First-principles data

| Compound | Space group | Method | Strain at ultimate tensile strength (UTS) [%] |
|---|---|---|---|
| ScRh2Sb | I4/mmm | r2SCAN | 36 |